First-principles data

gaseous Cu(acac)(PMe3)⁺, doublet, cation of: (acetylacetonato)(trimethylphosphine)copper by ωB97X-D3(BJ) => Hirshfeld charge on the Cu atom 0.61 e, Hirshfeld charge on the acetylacetonato ligand -0.07 e, Hirshfeld charge on the trimethylphosphine ligand 0.46 e, Hirshfeld spin population on the Cu atom 0.65, Hirshfeld spin population on the acetylacetonato ligand 0.29, Hirshfeld spin population on the trimethylphosphine ligand 0.07
gaseous Cu(nacnac)(CNMe)⁺, doublet, cation of: (N,N'-dimethyl-2,4-pentanediiminato)(methyl isocyanide)copper by ωB97X-D3(BJ) => Hirshfeld charge on the Cu atom 0.37 e, Hirshfeld charge on the N,N'-dimethyl-2,4-pentanediiminato ligand 0.45 e, Hirshfeld charge on the methyl isocyanide ligand 0.18 e, Hirshfeld spin population on the Cu atom 0.04, Hirshfeld spin population on the N,N'-dimethyl-2,4-pentanediiminato ligand 0.96, Hirshfeld spin population on the methyl isocyanide ligand 0.00
gaseous Cu(allyl)⁻, doublet, anion of: (allyl)copper by ωB97X-D3(BJ) => Hirshfeld charge on the Cu atom -0.38 e, Hirshfeld charge on the allyl ligand -0.62 e, Hirshfeld spin population on the Cu atom 0.86, Hirshfeld spin population on the allyl ligand 0.14